First-principles data

Calculations on S substituting for Mo at the (103)[010] symmetric tilt grain boundary in C11b MoSi2 (most stable site, one solute atom per 0.99 nm²) with r²SCAN yield a distance between the sulfur solute and its closest silicon neighbor of 2.20 Å, a distance between the sulfur solute and its closest molybdenum neighbor of 2.54 Å, a QTAIM charge of the S solute of -1.53 e and a volume of the Voronoi polyhedron around the S solute of 14.1 Å3. Calculations on substitutional S on Ti sites at the (113) twin boundary of C54-TiSi2 (most stable site, one solute atom per 0.72 nm², with a the shortest axis and c the longest) with r²SCAN yield a distance between the sulfur solute and its closest silicon neighbor of 2.42 Å, a distance between the sulfur solute and its closest titanium neighbor of 2.47 Å, a QTAIM charge of the S solute of -1.12 e and a volume of the Voronoi polyhedron around the S solute of 16.5 Å3. With r²SCAN, we obtain for S substituting for Co at the Σ9 (221)[1-10] symmetric tilt grain boundary in fluorite CoSi2 (most stable site, one solute atom per 1.27 nm²) a distance between the sulfur solute and its closest silicon neighbor of 2.20 Å, a distance between the sulfur solute and its closest cobalt neighbor of 2.37 Å, a QTAIM charge of the S solute of -1.39 e and a volume of the Voronoi polyhedron around the S solute of 14.3 Å3. Calculations on S-for-W substitution at the (114)[1-10] symmetric tilt grain boundary in WSi2 with the C11b structure (solute at its minimum-energy site, area per solute 0.82 nm²) with r²SCAN yield a distance between the sulfur solute and its closest silicon neighbor of 2.25 Å, a distance between the sulfur solute and its closest tungsten neighbor of 2.43 Å, a QTAIM charge of the S solute of -1.22 e and a volume of the Voronoi polyhedron around the S solute of 14.8 Å3.